Simulation summary

1. SiAs2O7 (space group P21/c): PBEsol E_f -1.58 eV/atom
2. ordered CaBr1.5Cl0.5 (space group Pm): PET-OMat-S (machine-learned potential) E_f -2.28 eV/atom
3. ZrTiSi4 (space group C2/m): LDA (remark: doubtful: it includes the strain energy of another functional's geometry) E_f -0.69 eV/atom
4. GeHfSiO6 (space group P2): PBEsol E_f -2.62 eV/atom
5. PdBiSb (space group P-1): AM05 (remark: doubtful: it includes the strain energy of another functional's geometry) E_f -0.26 eV/atom
6. ordered Mg0.5Cd0.5S0.5Te0.5 (space group R3m): SevenNet-0 (machine-learned potential) E_f -0.80 eV/atom
7. ordered Mg0.5Zn0.5O (space group R-3m): PBE+D3(BJ) (remark: doubtful: it includes the strain energy of another functional's geometry) E_f -2.16 eV/atom
8. ordered Zr0.5Hf0.5Cl3 (space group P-31m): PET-MAD-S 1.6 (machine-learned potential) (remark: doubtful: it includes the strain energy of another functional's geometry) E_f -2.03 eV/atom